Simulation summary

compound & symmetry & theory & result \\
\hline
Hf$_2$NiGe$_2$ & #12 & MACE-MPA-0 (machine-learned potential) & G$_H$ 77.58 GPa; isotropic Young's modulus in the Voigt–Reuss–Hill (VRH) scheme 198.3 GPa; Poisson's ratio from the Hill-averaged bulk and shear moduli 0.278; polycrystalline P-wave velocity 4.753 km/s; aggregate shear-wave velocity V$_S$ 2.636 km/s; θ$_D$ from the mean sound velocity 342.1 K \\
Ti$_8$FeCo$_3$In$_4$ & #1 & PET-OMat-S (machine-learned potential) & G$_H$ 38.77 GPa; isotropic Young's modulus in the Voigt–Reuss–Hill (VRH) scheme 102.8 GPa; maximum phonon frequency at Γ (simulation cell) 286.7 cm-1; formation energy referenced to the C2/m phases of Ti$_2$CoIn and Ti$_2$FeIn 2.552 meV/atom; Poisson's ratio from the Hill-averaged bulk and shear moduli 0.326; polycrystalline P-wave velocity 4.769 km/s \\
Ir2ZnGa & Cmmm & SevenNet-0 (machine-learned potential) & G$_H$ 37.34 GPa; isotropic Young's modulus in the Voigt–Reuss–Hill (VRH) scheme 106.1 GPa; elastic stiffness c11 250.1 GPa; elastic stiffness c12 225.4 GPa; elastic stiffness c13 200.1 GPa; elastic stiffness c33 263.2 GPa \\
NiPdAu$_4$Sn$_8$ & #12 & MACE-MPA-0 (machine-learned potential) & G$_H$ 16.12 GPa; isotropic Young's modulus in the Voigt–Reuss–Hill (VRH) scheme 45.06 GPa; maximum phonon frequency at Γ (simulation cell) 195.0 cm-1; formation energy referenced to the R$\bar{3}$m phases of PdAu$_2$Sn$_4$ and NiAu$_2$Sn$_4$ 1.314 meV/atom; Poisson's ratio from the Hill-averaged bulk and shear moduli 0.397; polycrystalline P-wave velocity 3.125 km/s \\
SnGeSi$_4$ & #156 & SevenNet-0 (machine-learned potential) & G$_H$ 25.58 GPa; isotropic Young's modulus in the Voigt–Reuss–Hill (VRH) scheme 67.66 GPa; elastic stiffness c11 102.9 GPa; elastic stiffness c12 45.67 GPa; elastic stiffness c13 41.78 GPa; elastic stiffness c33 108.0 GPa \\
LiPtPd$_2$ & #65 & PET-OMAD-S (machine-learned potential) & G$_H$ 68.49 GPa; isotropic Young's modulus in the Voigt–Reuss–Hill (VRH) scheme 180.5 GPa; elastic stiffness c11 212.5 GPa; elastic stiffness c12 127.8 GPa; elastic stiffness c13 144.3 GPa; elastic stiffness c33 236.3 GPa \\
FeCu4Pd4 & I4/mmm & EAM (force field) & G$_H$ 40.49 GPa; isotropic Young's modulus in the Voigt–Reuss–Hill (VRH) scheme 111.3 GPa; elastic stiffness c11 226.3 GPa; elastic stiffness c12 84.04 GPa; elastic stiffness c13 133.0 GPa; elastic stiffness c33 177.8 GPa \\
Ni$_6$Zn$_2$N & #225 & PET-OMat-S (machine-learned potential) & G$_H$ 72.22 GPa; isotropic Young's modulus in the Voigt–Reuss–Hill (VRH) scheme 190.5 GPa; elastic stiffness c11 249.9 GPa; elastic stiffness c12 138.4 GPa; elastic stiffness c44 85.89 GPa; Poisson's ratio from the Hill-averaged bulk and shear moduli 0.319 \\
HgAl$_2$Te$_2$Se$_2$ & #1 & r2SCAN meta-GGA & G$_H$ 18.82 GPa; isotropic Young's modulus in the Voigt–Reuss–Hill (VRH) scheme 47.59 GPa; Poisson's ratio from the Hill-averaged bulk and shear moduli 0.264; polycrystalline P-wave velocity 3.314 km/s; aggregate shear-wave velocity V$_S$ 1.876 km/s; θ$_D$ from the mean sound velocity 200.7 K \\
Mg$_4$AsSe$_2$I & #82 & PET-OMat-S (machine-learned potential) & G$_H$ 14.49 GPa; isotropic Young's modulus in the Voigt–Reuss–Hill (VRH) scheme 38.40 GPa; elastic stiffness c11 48.55 GPa; elastic stiffness c12 32.86 GPa; elastic stiffness c13 28.81 GPa; elastic stiffness c33 50.25 GPa \\
Cs4ZnCd3As4 & I-42m & DFT (PBEsol) & G$_H$ 14.08 GPa; isotropic Young's modulus in the Voigt–Reuss–Hill (VRH) scheme 34.45 GPa; maximum phonon frequency at Γ (simulation cell) 176.1 cm-1; formation energy referenced to the P4/nmm phases of CsCdAs and CsZnAs 8.933 meV/atom; Poisson's ratio from the Hill-averaged bulk and shear moduli 0.223; polycrystalline P-wave velocity 2.630 km/s \\
Hg$_8$SeTe$_7$ & #111 & PET-MAD-S 1.6+D3(BJ) (machine-learned potential) & G$_H$ 10.70 GPa; isotropic Young's modulus in the Voigt–Reuss–Hill (VRH) scheme 29.56 GPa; elastic stiffness c11 47.62 GPa; elastic stiffness c12 38.31 GPa; elastic stiffness c13 38.44 GPa; elastic stiffness c33 49.28 GPa \\
Ba$_4$As$_2$Se & #227 & PET-OMat-S+D3(BJ) (machine-learned potential) & G$_H$ 3.28 GPa; isotropic Young's modulus in the Voigt–Reuss–Hill (VRH) scheme 9.45 GPa; elastic stiffness c11 26.81 GPa; elastic stiffness c12 25.23 GPa; elastic stiffness c44 7.58 GPa; maximum phonon frequency at Γ (simulation cell) 154.5 cm-1 \\
TiCo$_8$ & #139 & SevenNet-0 (machine-learned potential) & G$_H$ 66.57 GPa; isotropic Young's modulus in the Voigt–Reuss–Hill (VRH) scheme 172.4 GPa; elastic stiffness c11 260.5 GPa; elastic stiffness c12 40.31 GPa; elastic stiffness c13 116.4 GPa; elastic stiffness c33 192.6 GPa \\
MgPb$_2$Sn$_3$Te$_6$ & #12 & PET-MAD-S 1.6 (machine-learned potential) & G$_H$ 20.71 GPa; isotropic Young's modulus in the Voigt–Reuss–Hill (VRH) scheme 52.44 GPa; Poisson's ratio from the Hill-averaged bulk and shear moduli 0.266 \\
In$_4$Bi$_3$SbO$_8$ & #166 & SevenNet-0 (machine-learned potential) & G$_H$ 23.39 GPa; isotropic Young's modulus in the Voigt–Reuss–Hill (VRH) scheme 65.14 GPa; elastic stiffness c11 135.7 GPa; elastic stiffness c12 74.09 GPa; elastic stiffness c13 72.03 GPa; elastic stiffness c33 220.0 GPa \\
HfMoSi$_4$ & #123 & PET-MAD-S 1.6 (machine-learned potential) & G$_H$ 111.3 GPa; isotropic Young's modulus in the Voigt–Reuss–Hill (VRH) scheme 268.7 GPa; elastic stiffness c11 247.7 GPa; elastic stiffness c12 124.0 GPa; elastic stiffness c13 80.75 GPa; elastic stiffness c33 309.1 GPa \\
Sr$_8$Cd$_2$In$_2$Sn$_3$Si & #42 & PET-OMAD-S (machine-learned potential) & G$_H$ 17.19 GPa; isotropic Young's modulus in the Voigt–Reuss–Hill (VRH) scheme 43.47 GPa; maximum phonon frequency at Γ (simulation cell) 220.0 cm-1; formation energy referenced to the Pmm2 phases of Sr$_4$CdInSi$_2$ and Sr$_4$CdInSn$_2$ 3.906 meV/atom; Poisson's ratio from the Hill-averaged bulk and shear moduli 0.264; polycrystalline P-wave velocity 3.336 km/s \\
Ag$_2$CdSiSSe$_3$ & #8 & PET-OMat-S (machine-learned potential) & G$_H$ 16.41 GPa; isotropic Young's modulus in the Voigt–Reuss–Hill (VRH) scheme 44.28 GPa; Poisson's ratio from the Hill-averaged bulk and shear moduli 0.350; polycrystalline P-wave velocity 3.735 km/s; aggregate shear-wave velocity V$_S$ 1.795 km/s; θ$_D$ from the mean sound velocity 204.2 K \\
CsBaTeF & #129 & r2SCAN meta-GGA & G$_H$ 11.49 GPa; isotropic Young's modulus in the Voigt–Reuss–Hill (VRH) scheme 29.98 GPa; elastic stiffness c11 37.80 GPa; elastic stiffness c12 17.23 GPa; elastic stiffness c13 18.64 GPa; elastic stiffness c33 47.20 GPa \\
SrPd3CuAg & P63/mmc & MACE-MPA-0 (machine-learned potential) & G$_H$ 40.67 GPa; isotropic Young's modulus in the Voigt–Reuss–Hill (VRH) scheme 105.4 GPa; maximum phonon frequency at Γ (simulation cell) 235.5 cm-1; formation energy referenced to the P6/mmm phases of SrPd$_3$Cu$_2$ and SrPd$_3$Ag$_2$ 25.36 meV/atom; Poisson's ratio from the Hill-averaged bulk and shear moduli 0.295; polycrystalline P-wave velocity 4.106 km/s \\
Ti$_3$PdNi$_3$P$_4$ & #6 & SevenNet-l3i5 (machine-learned potential) & G$_H$ 63.76 GPa; isotropic Young's modulus in the Voigt–Reuss–Hill (VRH) scheme 168.6 GPa; maximum phonon frequency at Γ (simulation cell) 403.2 cm-1; Poisson's ratio from the Hill-averaged bulk and shear moduli 0.323; polycrystalline P-wave velocity 6.347 km/s; aggregate shear-wave velocity V$_S$ 3.248 km/s \\
WIr$_2$Ga & #123 & PET-OMAD-S (machine-learned potential) & G$_H$ 130.7 GPa; isotropic Young's modulus in the Voigt–Reuss–Hill (VRH) scheme 336.9 GPa; elastic stiffness c11 502.5 GPa; elastic stiffness c12 137.9 GPa; elastic stiffness c13 187.8 GPa; elastic stiffness c33 374.2 GPa \\
Co$_2$PtPd & #129 & EAM (force field) & G$_H$ 60.97 GPa; isotropic Young's modulus in the Voigt–Reuss–Hill (VRH) scheme 166.2 GPa; elastic stiffness c11 311.9 GPa; elastic stiffness c12 140.7 GPa; elastic stiffness c13 182.4 GPa; elastic stiffness c33 211.5 GPa \\
Bi$_2$SSe$_2$ & #12 & r²SCAN+D3(BJ) & G$_H$ 20.87 GPa; isotropic Young's modulus in the Voigt–Reuss–Hill (VRH) scheme 51.98 GPa; Poisson's ratio from the Hill-averaged bulk and shear moduli 0.245 \\
ScCuSe$_2$ & #164 & r2SCAN meta-GGA & G$_H$ 27.80 GPa; isotropic Young's modulus in the Voigt–Reuss–Hill (VRH) scheme 74.77 GPa; elastic stiffness c11 133.4 GPa; elastic stiffness c12 52.37 GPa; elastic stiffness c13 51.14 GPa; elastic stiffness c33 147.7 GPa \\
RbBe2F5 & C2 & SevenNet-l3i5 (machine-learned potential) & G$_H$ 13.63 GPa; isotropic Young's modulus in the Voigt–Reuss–Hill (VRH) scheme 33.00 GPa; Poisson's ratio from the Hill-averaged bulk and shear moduli 0.210 \\
ZrNbMo$_2$Cr$_4$C$_4$ & #107 & PET-OMat-S (machine-learned potential) & G$_H$ 134.6 GPa; isotropic Young's modulus in the Voigt–Reuss–Hill (VRH) scheme 339.9 GPa; maximum phonon frequency at Γ (simulation cell) 693.1 cm-1; formation energy referenced to the P4mm phases of NbMoCr$_2$C$_2$ and ZrMoCr$_2$C$_2$ 0.762 meV/atom; Poisson's ratio from the Hill-averaged bulk and shear moduli 0.262; polycrystalline P-wave velocity 7.452 km/s \\
In6GaN7 & R-3 & PET-MAD-S 1.6 (machine-learned potential) & G$_H$ 106.7 GPa; isotropic Young's modulus in the Voigt–Reuss–Hill (VRH) scheme 269.8 GPa; elastic stiffness c11 354.5 GPa; elastic stiffness c12 119.4 GPa; elastic stiffness c13 96.86 GPa; elastic stiffness c33 378.5 GPa \\
Zr$_5$Ti$_3$Co$_2$Ag$_6$ & #107 & MACE-MPA-0 (machine-learned potential) & G$_H$ 24.81 GPa; isotropic Young's modulus in the Voigt–Reuss–Hill (VRH) scheme 68.94 GPa; maximum phonon frequency at Γ (simulation cell) 212.6 cm-1; formation energy referenced to the P4/mmm phases of Ti$_4$CoAg$_3$ and Zr$_4$CoAg$_3$ 5.583 meV/atom; Poisson's ratio from the Hill-averaged bulk and shear moduli 0.389; polycrystalline P-wave velocity 4.177 km/s \\
Ta$_4$WMo$_5$ & #123 & MACE-MPA-0 (machine-learned potential) & G$_H$ 94.15 GPa; isotropic Young's modulus in the Voigt–Reuss–Hill (VRH) scheme 254.9 GPa; elastic stiffness c11 501.3 GPa; elastic stiffness c12 184.2 GPa; elastic stiffness c13 185.1 GPa; elastic stiffness c33 500.3 GPa \\
TiPtCu$_4$ & #216 & PET-MAD-S 1.6 (machine-learned potential) & G$_H$ 72.81 GPa; isotropic Young's modulus in the Voigt–Reuss–Hill (VRH) scheme 189.5 GPa; elastic stiffness c11 255.0 GPa; elastic stiffness c12 111.2 GPa; elastic stiffness c44 73.44 GPa; Poisson's ratio from the Hill-averaged bulk and shear moduli 0.301 \\